Simulation summary

Task: estimate the r²SCAN with HSE06 band edges result for Se on Zn's site in Zn3SeS2 in Cc (site 4a at 0.02 0.41 0.01).
Answer: transition level above valence band (-1/-2) 2.29 eV and transition level below conduction band (-1/-2) 0.69 eV